Computed values

Q: What does r2SCAN+rVV10 give for the reaction [C11H19O2]* + Hf(NMe2)4 → NMe2* + [C11H19O2]Hf(NMe2)3* (Hf(NMe2)4 = tetrakis(dimethylamido)hafnium) at a full inhibitor layer of 2,2,6,6-tetramethyl-3,5-heptanedione (enol) (bound by Hthd + OH* → C11H19O2* + H2O; 1.4 per nm²), less one molecule per cell, on amorphous SiO2 with 4.1 OH per nm² (1.45 nm² cell) (remark: not checked against measurements; from a constrained structure, not a true saddle; one patch of a glass that a learned potential made; the slab has a lower form)?
A: The transition-state energy relative to the separated reactants is 0.79 eV and the activation barrier from the adsorbed state is 1.98 eV.